DFT results

According to MACE-MPA-0 (machine-learned potential), Sc₂TiGeC (P4/mmm, tetragonal) has a formation energy of -0.70 eV per atom.
At the HSE level, Mg₂TaPt₃ intermetallic (P4/mmm, tetragonal) shows a formation energy of -0.89 eV per atom.
At the GGA-PBEsol level, VTa3Nb2C3 (P3m1) shows a formation energy of -0.58 eV per atom.
At the HSE level, the cesium lithium sulfide CsLiS (P4/nmm, tetragonal) shows a formation energy of -1.26 eV per atom.
At the PET-MAD-S 1.6 (machine-learned potential) level, NaBrF2 (P63/mmc) shows a formation energy of -1.85 eV per atom.
At the rVV10 level, ZrWS4 (Cm) shows a formation energy of -1.10 eV per atom.
According to DFT-LDA, Cs2GeCl2I2 (I4/mmm) (remark: doubtful: it includes the strain energy of another functional's geometry) has a formation energy of -1.53 eV per atom.
According to PET-OMAD-S (machine-learned potential), In3B2AsSb4 (R3m) (remark: doubtful: the cell isn't fully relaxed) has a formation energy of 0.30 eV per atom.
At the N12 level, ordered In₀.₅Ga₁.₅CuO₃ (C2/m, monoclinic) shows a formation energy of -1.32 eV per atom.
According to PBEsol+D3(BJ)-ATM+SOC, ordered GaP₀.₅As₀.₂₅Sb₀.₂₅ (Pmm2, orthorhombic) has a formation energy of -0.23 eV per atom.
According to r²SCAN, Pt2B (Pnnm) has a formation energy of -0.29 eV per atom.
At the PET-OMat-S (machine-learned potential) level, MoIr intermetallic (Amm2, orthorhombic) shows a formation energy of -0.20 eV per atom.